Simulation summary

* AgAl3As2Te2 (space group P-4m2, tetragonal), temperature: 300, mass of: As, mass: 121.8: Boltzmann equation in r²SCAN+rVV10, with As's mass set to 121.8 directionally averaged κ_L at 300 K from the r2SCAN phonon BTE with one element's mass altered 2.85 W/(m·K), r2SCAN Boltzmann-transport lattice thermal conductivity κ_l along the best-conducting direction at 300 K after mass substitution on one element 3.83 W/(m·K), r2SCAN BTE phonon thermal conductivity κ_ph in the direction of poorest heat conduction at 300 K, with one element assigned a different mass 0.89 W/(m·K), lattice thermal conductivity anisotropy κ_max/κ_min at 300 K with one element's mass changed (BTE, r2SCAN) 4.30, isotopically pure average lattice thermal conductivity at 300 K (r2SCAN, BTE, one element's mass changed) 2.87 W/(m·K), average frequency-normalised phonon broadening at 300 K from Boltzmann transport in r2SCAN with a modified mass for one element 2.12 %